DFT results

r2SCAN predicts that Sr$_2$LaRh$_9$ (space group R-3m) has a 450 nm reflectance of 61 %, a 550 nm reflectance of 67 %, a 633 nm reflectance of 67 % and a 650 nm reflectance of 66 %.
r2SCAN gives La3Cu4P4O2 (space group I4/mmm) a 450 nm reflectance of 46 %, a 550 nm reflectance of 42 %, a 633 nm reflectance of 34 % and a 650 nm reflectance of 33 %.
r²SCAN+rVV10 predicts that bismuth (space group Pmmn) has a 450 nm reflectance of 86 %, a 550 nm reflectance of 86 %, a 633 nm reflectance of 85 % and a 650 nm reflectance of 85 %.
r2SCAN gives YbGa$_6$ (space group P4/nbm) a 450 nm reflectance of 63 %, a 550 nm reflectance of 64 %, a 633 nm reflectance of 62 % and a 650 nm reflectance of 61 %.
r2SCAN gives Ag$_5$Ga (space group C2/m) a 450 nm reflectance of 74 %, a 550 nm reflectance of 78 %, a 633 nm reflectance of 81 % and a 650 nm reflectance of 82 %.
r2SCAN predicts that ScZr2Pd (space group I4/mmm) has a 450 nm reflectance of 53 %, a 550 nm reflectance of 58 %, a 633 nm reflectance of 63 % and a 650 nm reflectance of 64 %.
r2SCAN gives ScHf$_3$Zn$_4$ (space group Pmmm) a 450 nm reflectance of 53 %, a 550 nm reflectance of 55 %, a 633 nm reflectance of 55 % and a 650 nm reflectance of 55 %.
r2SCAN gives MnPdCu$_2$ (space group P4/mmm) a 450 nm reflectance of 59 %, a 550 nm reflectance of 62 %, a 633 nm reflectance of 57 % and a 650 nm reflectance of 57 %.
r²SCAN+rVV10 gives TlInS (space group P2$_1$/m) a 450 nm reflectance of 39 %, a 550 nm reflectance of 46 %, a 633 nm reflectance of 46 % and a 650 nm reflectance of 46 %.
r2SCAN predicts that Sr$_2$IrZn$_2$ (space group C2/m) has a 450 nm reflectance of 52 %, a 550 nm reflectance of 54 %, a 633 nm reflectance of 51 % and a 650 nm reflectance of 50 %.
r2SCAN predicts that Ti5Ru6As (space group Immm) has a 450 nm reflectance of 60 %, a 550 nm reflectance of 57 %, a 633 nm reflectance of 57 % and a 650 nm reflectance of 58 %.
r2SCAN gives Nb$_2$Fe$_3$Ni (space group P6$_3$/mmc) a 450 nm reflectance of 63 %, a 550 nm reflectance of 63 %, a 633 nm reflectance of 64 % and a 650 nm reflectance of 65 %.